| Formula | Symmetry | System | Functional | Remark | Result |
|---|---|---|---|---|---|
| Ta2W2MoN5 | P-6m2 | Hf substituting for Ta, 1 in 8 | MS-PBEl | doubtful: the cells may differ in a second way, such as a distortion that only some of them made, so their differences needn't come from the stated change | electronic DOS in a window of about ±0.4 eV centered on the Fermi energy 0.285 states/eV per atom |
| trigonal ordered Ga₀.₅Al₀.₅As₀.₅Sb₀.₅ | P3m1 | - | HSE | doubtful | computed largest energy gap near the Fermi level 0.454 eV |
| monoclinic ordered Sc₁.₅In₀.₅HfN₃ | Pm | Bᵢ⁰, 24-atom cell, from the pure elements | r²SCAN+D3(BJ) | doubtful: it includes the strain energy of another functional's geometry | E_f 4.55 eV |
| InGa4N5 | Cm | Mn substituting for Ga (site 3 of 4), 1 in 12 | optB88-vdW | - | total magnetic moment per cell 4 Bohr magnetons; highest spin magnetic moment among all atomic sites 3.548 Bohr magnetons |
| monoclinic ordered PbS₀.₂₅Se₀.₂₅Te₀.₅ | C2/m | - | r²SCAN | - | minimum atomic pair distance r_min 3.031 Å |
| cubic Hf₄Co₇Ge₆ | Im3̄m | Ta_Hf, 1 in 8 | vdW-DF-cx | doubtful: it includes the strain energy of another functional's geometry | substitutional energy 1.36 eV |
| tetragonal ordered In₀.₂Al₀.₈P | I4̄m2 | V_P⁰ (site 2 of 3), 50-atom cell | HSE | - | computed largest energy gap near the Fermi level 1.066 eV; computed occupied-unoccupied gap 0.731 eV; total magnetic moment per cell 1 Bohr magnetons; highest spin magnetic moment among all atomic sites 0.041 Bohr magnetons |
| rhombohedral IrRh₂CoAl₄(101̄0) surface | R3̄m | 6.0 Å film | MACE-MPA-0 (machine-learned potential) | - | surface energy γ 2.23 J m-2 |
| hexagonal Ba₄GaGe₇ | P6̄m2 | - | MACE-MPA-0 (machine-learned potential) | - | Hill shear modulus 13.86 GPa; Young's modulus (Voigt–Reuss–Hill average) 37.27 GPa; maximum zone-centre vibrational frequency of the computational cell 158.5 1/cm; Poisson's ratio from the Hill-averaged bulk and shear moduli 0.345 |
| Co₃PtNi₂ | - | (001)-oriented slab, about 10 Å thick, with Fe for the outermost Co | GGA-PBEsol | - | electronic DOS in a window of about ±0.2 eV centered on the Fermi energy 1.029 states/eV per atom; highest spin magnetic moment among all atomic sites 3.034 Bohr magnetons |
| beta-niobium subcarbide(101̄0) surface | - | 20.2 Å film | r²SCAN+SOC | - | electronic DOS in a window of about ±0.2 eV centered on the Fermi energy 0.475 states/eV per atom |
| tetragonal Fe₂TlSe₂(100) surface | I4/mmm | 7.2 Å film | r²SCAN | - | net magnetization 1.38 μ_B/atom |
| tetragonal ZrTi₂C₃(100) surface | I4/mmm | 9.4 Å film | HSE | - | electronic DOS in a window of about ±0.2 eV centered on the Fermi energy 0.211 states/eV per atom |
| orthorhombic TiAl₂(100) surface | Pmmn | 6.2 Å film | GGA-PBEsol | - | electronic DOS in a window of about ±0.2 eV centered on the Fermi energy 0.819 states/eV per atom |
| monoclinic Na₃Cu₂SbO₆ | C2/m | Bi_Cu, 1 in 6 | r²SCAN | not the ground state | total magnetic moment per cell 4 Bohr magnetons; highest spin magnetic moment among all atomic sites 0.633 Bohr magnetons |
| Ga2SbBi | P-4m2 | neutral Bi vacancy, 32-atom cell | sX-LDA | - | highest spin magnetic moment among all atomic sites 0.046 Bohr magnetons |